Computed values

With optB88-vdW, we obtain for ordered AlTe0.25Se0.25S0.5 [P3m1] a calculated lowest direct bandgap of 1.238 eV.